BaLa2Se3 (P-3m1) / WC / density of states within about 0.2 eV of the Fermi level 0.466 states/eV per atom
Sr3BAsO3 (#194) / r2SCAN / computed smallest direct gap 2.699 eV